DFT results

* Hf3Si2 in P4/mbm, neutral Hf interstitial, 30-atom cell, Hf-rich: r2SCAN+SOC (remark: doubtful: it includes the strain energy of another functional's geometry) ΔE_f 5.99 eV
* Rb2PdP2 in Cmcm, #63, neutral interstitial phosphorus (P_{i}), relative to the pure elements, supercell of 30 atoms: LAK (remark: doubtful: it includes the strain energy of another functional's geometry) ΔE_f 0.42 eV
* Hf2CSn in R-3m, #166, neutral interstitial hafnium (Hf_{i}), relative to the pure elements, supercell of 28 atoms: r2SCAN+SOC (remark: doubtful: it includes the strain energy of another functional's geometry) ΔE_f 4.50 eV
* La2Pd4GeAs3 in P-4m2, #115, neutral interstitial arsenic (As_{i}), relative to the pure elements, supercell of 30 atoms: r2SCAN+SOC (remark: doubtful: it includes the strain energy of another functional's geometry) ΔE_f 2.42 eV
* Cu3AsSe4 in Pmn21, #31, neutral interstitial selenium (Se_{i}), relative to the pure elements, supercell of 32 atoms: r2SCAN ΔE_f 1.69 eV
* W2AgCuAl8 in P312, #149, neutral tungsten vacancy (VW) (next to 9 Al and 3 Cu), relative to the pure elements, supercell of 36 atoms: r2SCAN ΔE_f 1.32 eV
* Ba2ZnAl7 in P-4m2, #115, neutral interstitial aluminum (Al_{i}), relative to the pure elements, supercell of 40 atoms: r2SCAN+SOC (remark: doubtful: it includes the strain energy of another functional's geometry) ΔE_f 1.32 eV
* Zr10AlSnSb4 in C2, #5, neutral zirconium on the antimony site (ZrSb), relative to the pure elements, supercell of 32 atoms: PBEsol ΔE_f 2.85 eV
* Nb2WSe2Te4 in P3m1, #156, neutral tungsten on the tellurium site (WTe) (site 4 of 4), relative to the pure elements, supercell of 36 atoms: TM (remark: doubtful: it includes the strain energy of another functional's geometry) ΔE_f 3.90 eV
* Cu2InAlO4 in Pmma, #51, neutral indium vacancy (VIn), relative to the pure elements, supercell of 32 atoms: r2SCAN ΔE_f 5.75 eV
* Ag2SnGeTe4 in Fmm2, #42, neutral silver on the germanium site (AgGe), relative to the pure elements, supercell of 32 atoms: HSE06 (remark: doubtful: it includes the strain energy of another functional's geometry) ΔE_f 0.37 eV
* Cu3SiTe4 in I-42m, #121, neutral tellurium vacancy (VTe), relative to the pure elements, supercell of 32 atoms: PET-OMAD-S (machine-learned potential) ΔE_f 2.33 eV
* Zr4IrGa in P4/mcc, #124, neutral zirconium vacancy (VZr), relative to the pure elements, supercell of 24 atoms: PET-MAD-S 1.6 (machine-learned potential) ΔE_f 2.64 eV
* Y5Ge3 in P63/mcm, neutral Xe interstitial, 32-atom cell, Ge-rich: BLYP (remark: doubtful: it includes the strain energy of another functional's geometry) ΔE_f 5.00 eV
* MnPt5P in P4/mmm, neutral Mn vacancy, 28-atom cell, from the pure elements: vdW-DF2 (remark: doubtful: it includes the strain energy of another functional's geometry) ΔE_f 0.80 eV
* LaTiGe3 in P63/mmc, #194, neutral boron in an interstitial position (B_{i}), relative to the pure elements, supercell of 30 atoms: LAK (remark: doubtful: it includes the strain energy of another functional's geometry) ΔE_f 2.95 eV
* FrNiBr3 in P63/mmc, neutral Fr vacancy, 30-atom cell, from the pure elements: PBEsol ΔE_f 3.71 eV
* Ba2Sr3In5Sn in P-6m2, neutral Sr vacancy (14-fold site), 33-atom cell, from the pure elements: r2SCAN ΔE_f 1.20 eV
* Sc4Pt2AgZn in R-3m, #166, neutral scandium on the platinum site (ScPt), relative to the pure elements, supercell of 32 atoms: r2SCAN ΔE_f 3.55 eV
* Ti6Al7 in R-3m, #166, neutral aluminum vacancy (VAl) (6-fold site), 52-atom supercell, Ti-rich conditions: HSE06 (remark: doubtful: it includes the strain energy of another functional's geometry) ΔE_f 1.25 eV
* NaBe4As3 in P4/mmm, #123, neutral arsenic vacancy (VAs) (4-fold site), relative to the pure elements, supercell of 64 atoms: r2SCAN ΔE_f 3.17 eV
* AuPS2, neutral sulfur on the phosphorus site (SP) in a sheet, relative to the pure elements, supercell of 32 atoms: PBEsol ΔE_f 1.89 eV
* Mg2YSi2 in P4/mmm, #123, neutral yttrium vacancy (VY), relative to the pure elements, supercell of 30 atoms: PET-MAD-S 1.6 (machine-learned potential) ΔE_f 3.71 eV
* Ca3Au9Sn2 in C2/m, neutral Au vacancy (next to 4 Au and 4 Sn), 28-atom cell, from the pure elements: optB88-vdW (remark: doubtful: it includes the strain energy of another functional's geometry) ΔE_f 0.41 eV